First-principles data

## Mg4ZnO5 (C2/m), (100) surface, 17.2 Å film
rigid-ion Morse (force field) results
surface energy: 2.87 J/m2

## Fe2Ni (Immm), (010) surface, 8.4 Å film
r²SCAN results
remark: doubtful: it includes the strain energy of another functional's geometry
surface energy: 2.52 J/m2